Computed values

WMoF6 (space group P4/mmm) / HSE06 / maximum local moment m$_{max}$ 1.70 μ_B / saturation magnetisation μ_0M_s 0.00 T / magnetic energy difference ΔE = E$_{other}$ − E$_{FM}$ (lowest-energy other order) -162 meV per magnetic atom
PtHfSb (space group F$\bar{4}$3m) / r²SCAN / modulus of rigidity 4 GPa / Young's modulus E 11 GPa
CuCsO (space group Cmcm) / HSE06 / magnetization M 0.00 Bohr magnetons per atom
Tl$_4$RbBr$_5$ (space group Immm) / rev-vdW-DF2 / ΔE for Br(s) release 1.70 eV per Br atom
Sr2BeP2 (space group Cmc21) / HSE06 / ΔH$_f$ -1.00 eV atom⁻¹
CuCs$_3$O$_3$ (space group P$\bar{6}$2m) / r²SCAN / magnetization M 0.00 Bohr magnetons per atom
Au$_7$Cs$_5$As$_4$ (space group P$\bar{3}$m1) / r²SCAN / density 6.91 g/cc / decomposition energy ΔE$_d$ (compound minus competing phases) -14 meV per atom / E$_{coh}$ 2.96 eV atom⁻¹
TaOIBr (space group C2/m) / r2SCAN+rVV10 / ΔH$_f$ -1.62 eV atom⁻¹
BiOI (space group Cmcm) / DD-r2SCANH with spin-orbit coupling / excess of the smallest direct bandgap over the fundamental bandgap at the DD-r2SCANH level 0.26 eV
NaOsAsO6 (space group P312) / r²SCAN / magnetization M 0.00 Bohr magnetons per atom
Ta3Fe3B2C (space group P-62m) / PBE / ΔH$_f$ -0.47 eV atom⁻¹
Mg2PdH4 (space group I-42m) / r2SCANh / ΔH$_f$ -0.31 eV atom⁻¹
RhMgF$_6$ (space group R$\bar{3}$) / r²SCAN / density 4.10 g/cc / decomposition energy ΔE$_d$ (compound minus competing phases) -45 meV per atom / E$_{coh}$ 4.06 eV atom⁻¹
ScF$_3$ (space group Cmmm) / r2SCAN+rVV10 / density 2.26 g/cc / E$_{coh}$ 5.94 eV atom⁻¹ [measured: ScF3 (Pm-3m): cohesive energy 5.86 eV per atom (heats of formation); ScF3 (rhombohedral): density 2.5 g/cm³]
K$_2$SiP$_2$ (space group Ibam) / HSEsol / V/N 26.5 Å3/atom
ZrCoCl$_5$F (space group P1) / r2SCAN+U / density 2.81 g/cc / decomposition energy ΔE$_d$ (compound minus competing phases) 50 meV per atom